DFT results

compound, symmetry, method, remark, result, experiment
tetragonal TiNbMn2, P4/mmm, DFT (PBEsol), -, density of states within about 0.2 eV of the Fermi level 0.764 states/eV per atom; mean Fermi velocity 3.733 10⁵ m/s; spin polarisation near the Fermi level -8.04 %; shear modulus (Hill average) 85.67 GPa; Young's modulus (Hill average) 226.8 GPa; elastic constant C11 402.9 GPa, -
rhombohedral CuGe4SSe4, R3m, PET-OMat-S (machine-learned potential), -, volume 23 Å³/atom, -
monoclinic CoNi2Si3P6, C2, DFT (PBEsol), -, density of states within about 0.4 eV of the Fermi level 0.443 states/eV per atom; shear modulus (Hill average) 38.97 GPa; Young's modulus (Hill average) 105.4 GPa; highest zone-centre vibration of the computed cell 520.6 cm⁻¹; energy of mixing from NiSiP2 and CoSiP2 in the P-4m2 structure 1.707 meV/atom; Poisson's ratio (Hill average) 0.352, -
Ta2Nb2Ru, I4/mmm, HSE06 hybrid DFT, -, volume 17 Å³/atom, -
Ti2W2N3, I4/mmm, r2SCAN meta-GGA, -, resistivity at 300 K 22 μΩ cm, -
NiAs-type MgSe, -, PBEsol+D4, -, lowest optical phonon at the zone centre (negative if imaginary) 129.2 cm⁻¹; mean electronic relative permittivity 6.746; long-wavelength refractive index (mean over directions) 2.597; birefringence (extraordinary less ordinary index) 0.003, "MgSe (phase not stated): refractive index = 2.48 (at 589 nm); MgSe (rock-salt, Fm-3m): electronic permittivity = 5.95"
cubic Sc5AgSe8, F-43m, SCAN+rVV10, -, volume 25 Å³/atom, -
hexagonal NbTiGe, P-62m, MACE-MPA-0 (machine-learned potential), without LO-TO splitting, highest zone-center phonon 314 cm-1, -